First-principles data

Al2Ga4InN7 (R3m) was studied in r2SCAN, where its electron effective mass equals 0.22 m₀.
Within r²SCAN+D3(BJ), InHgTeI (P3m1) is found to have an electron effective mass of 0.14 m₀.